First-principles data

formula	space group	system	functional	remark	result
WRu₃	P4/mmm	-	r²SCAN+SOC	-	average DOS within approximately ±0.2 eV of the Fermi level 0.914 states/eV per atom
MoSi	Cmcm	-	revTPSS	-	average DOS within approximately ±0.2 eV of the Fermi level 0.466 states/eV per atom; average Fermi velocity 3.466 10⁵ m/s
Ti₂Mg	I4/mmm	-	SCAN	-	average DOS within approximately ±0.2 eV of the Fermi level 0.562 states/eV per atom; average Fermi velocity 2.653 10⁵ m/s
BaCaCd₂Ag₂	P3̄m1	-	DFT (PBEsol)	-	average DOS within approximately ±0.2 eV of the Fermi level 0.615 states/eV per atom; arithmetic mean of the Voigt and Reuss shear moduli 15.13 GPa; VRH-averaged elastic modulus E 40.13 GPa; single-crystal elastic constant C11 76.11 GPa; single-crystal elastic constant C12 41.15 GPa; single-crystal elastic constant C13 23.36 GPa
tetragonal Mn₃Ge	I4/mmm	-	DFT (r2SCAN)	not the ground state; doubtful	average DOS within approximately ±0.2 eV of the Fermi level 0.329 states/eV per atom
quaternary Heusler MnCoNiSn	-	-	hybrid DFT (HSE06)	-	average DOS within approximately ±0.2 eV of the Fermi level 0.164 states/eV per atom; degree of spin polarisation around EF 50.25 %; highest spin magnetic moment among all atomic sites 4.121 μ_B
Y2CuAl	Fm-3m	-	WC	-	average DOS within approximately ±0.2 eV of the Fermi level 0.883 states/eV per atom; average Fermi velocity 2.510 10⁵ m/s
CaIn₃	Pm3̄m	-	HSEsol	-	average DOS within approximately ±0.2 eV of the Fermi level 0.397 states/eV per atom; arithmetic mean of the Voigt and Reuss shear moduli 25.19 GPa; VRH-averaged elastic modulus E 63.54 GPa; single-crystal elastic constant C11 71.24 GPa; single-crystal elastic constant C12 30.88 GPa; single-crystal elastic constant C44 29.22 GPa
Sc₂NiZn	Amm2	at the lattice parameters of Y₂NiZn	hybrid DFT (HSE06)	-	average DOS within approximately ±0.2 eV of the Fermi level 0.756 states/eV per atom; average Fermi velocity 3.298 10⁵ m/s
WRuAg2	I-4m2	-	hybrid DFT (HSE06)	-	average DOS within approximately ±0.2 eV of the Fermi level 0.394 states/eV per atom; average Fermi velocity 3.512 10⁵ m/s
Ge2C	I-4m2	on the lattice of Si2C	SOGGA11	-	average DOS within approximately ±0.2 eV of the Fermi level 0.204 states/eV per atom
CdLaCuGa₂	I4̄m2	-	DFT (r2SCAN)	-	average DOS within approximately ±0.2 eV of the Fermi level 0.372 states/eV per atom; Drude ħω_p (rms average over x, y and z) 5.411 eV; Drude ħω_p (ab-plane component) 5.031 eV; ħω_p,c 6.100 eV; mean ρ0 × λ over crystal directions 14.03 10⁻¹⁶ Ω m²; bulk resistivity × MFP, basal plane 16.11 10⁻¹⁶ Ω m²
V4MoAl	P4/mmm	at 6 GPa	HISS	-	average DOS within approximately ±0.2 eV of the Fermi level 0.523 states/eV per atom
AuAg2In	P4/mmm	-	vdW-DF	-	average DOS within approximately ±0.2 eV of the Fermi level 0.282 states/eV per atom; average Fermi velocity 12.10 10⁵ m/s
Rh₂PdSn	I4/mmm	-	optB88-vdW	-	average DOS within approximately ±0.2 eV of the Fermi level 1.310 states/eV per atom; average Fermi velocity 2.578 10⁵ m/s
Hf₃Fe₂Ni	P4/mmm	+1% uniaxial strain parallel to [100]	WC	-	average DOS within approximately ±0.2 eV of the Fermi level 0.811 states/eV per atom; E_strained − E_unstrained 1.182 meV per atom; uniaxial stress σ (positive in tension) 2.053 GPa
In₂AlP₂As	P3̄m1	-	SG4	-	average DOS within approximately ±0.2 eV of the Fermi level 0.422 states/eV per atom
WTa₂Pt	P4/mmm	-	DFT (PBEsol)	-	average DOS within approximately ±0.2 eV of the Fermi level 0.792 states/eV per atom; average Fermi velocity 3.954 10⁵ m/s; arithmetic mean of the Voigt and Reuss shear moduli 86.22 GPa; VRH-averaged elastic modulus E 233.4 GPa; single-crystal elastic constant C11 381.4 GPa; single-crystal elastic constant C12 170.6 GPa
Pd₅In	P4/mmm	at the lattice parameters of Au₅In	DFT-LDA	-	average DOS within approximately ±0.2 eV of the Fermi level 1.180 states/eV per atom
In₃P₂	P3̄m1	-	SOGGA11	doubtful	average DOS within approximately ±0.2 eV of the Fermi level 0.321 states/eV per atom
TiPt₅P	P4/mmm	shear strain of +0.75% between the [110] and [001] directions	DFT (PBEsol)	-	average DOS within approximately ±0.2 eV of the Fermi level 0.609 states/eV per atom; E_strained − E_unstrained 0.171 meV per atom; τ 0.488 GPa
Ni₃Pb	Pm3̄m	-	hybrid DFT (HSE06)	-	average DOS within approximately ±0.2 eV of the Fermi level 0.472 states/eV per atom; average Fermi velocity 1.937 10⁵ m/s
Hf2NbGe	P4/mmm	-	MS-B86bl	-	average DOS within approximately ±0.2 eV of the Fermi level 0.708 states/eV per atom; average Fermi velocity 3.696 10⁵ m/s
Pb7Sn3	C2/m	on the lattice of In7Sn3	DFT (r2SCAN)	doubtful	average DOS within approximately ±0.2 eV of the Fermi level 0.418 states/eV per atom
W₂CoPt	Pmm2	-	vdW-DF-cx	-	average DOS within approximately ±0.2 eV of the Fermi level 0.586 states/eV per atom; average Fermi velocity 4.477 10⁵ m/s; Drude ħω_p (rms average over x, y and z) 5.056 eV; mean ρ0 × λ over crystal directions 9.899 10⁻¹⁶ Ω m²
Sc₂NS	R3m	-	AM05	-	average DOS within approximately ±0.2 eV of the Fermi level 0.440 states/eV per atom; average Fermi velocity 3.538 10⁵ m/s
C40 niobium disilicide	P6₄22	-	HISS+SOC	-	average DOS within approximately ±0.2 eV of the Fermi level 0.276 states/eV per atom
InB₄P₄Sb	Imm2	-	v2-sregTM	-	average DOS within approximately ±0.2 eV of the Fermi level 0.074 states/eV per atom
Ti4ZnInO2	P-6m2	+2.4% biaxial strain in the (10-10) plane	r²SCAN+D3(BJ)-ATM+SOC	-	average DOS within approximately ±0.2 eV of the Fermi level 0.706 states/eV per atom; E_strained − E_unstrained 13.42 meV per atom; average in-plane normal stress (+ tensile, − compressive) 6.504 GPa
W₃Si₄	I4/mmm	shear strain of +1.12% between the [110] and [001] directions	optB88-vdW	-	average DOS within approximately ±0.2 eV of the Fermi level 0.180 states/eV per atom
Mo6PtRh	Pm-3	-	hybrid DFT (HSE06)	-	average DOS within approximately ±0.2 eV of the Fermi level 0.866 states/eV per atom
MgZr₃Au₂NiAl₂	Amm2	-	DFT-LDA	-	average DOS within approximately ±0.2 eV of the Fermi level 0.647 states/eV per atom